DFT results

rhombohedral La<sub>2</sub>PtTe (space group R-3m, No. 166) by hybrid DFT (HSE06) => density of states within about 0.2 eV of the Fermi level 0.324 states/eV per atom, mean Fermi velocity 2.684 10⁵ m/s
monoclinic Sr<sub>5</sub>CdO<sub>6</sub> (space group C2/m, No. 12) by PBEsol0 => calculated band gap 4.68 eV
monoclinic In<sub>2</sub>Ga<sub>3</sub>As<sub>4</sub>Sb (space group Cm, No. 8) by GFN1-xTB (tight binding) => elastic Debye temperature 219.0 K
MgTe (space group Fm-3m), +4.5% biaxial strain in the (111) plane, other dimensions held by PET-OMat-S+D3(BJ) (machine-learned potential) => energy relative to the unstrained cell 37.84 meV/atom, mean in-plane stress, positive in tension 4.693 GPa